First-principles data

compound & case & method & remark & net growth per cycle of iridium at a deposition temperature of 300 °C [atoms/nm²] \\
\hline
Ir(MeCp)(cod)/purge/O$_{2}$/purge thermal ALD cycle for Ir growth on Ir(111) & doses: 10 Pa for 2 s then 100 Pa for 10 s, with 5 s purges, cod: 1,5-cyclooctadiene & a mean-field microkinetic model on r2SCAN+rVV10//rev-vdW-DF2 (worse than guessing on published processes) & this model missed its lab check; the model has no sink for the precursor's carbon, so any that stays limits growth; self-limited growth, with solid IrO2 favoured & 0.15 \\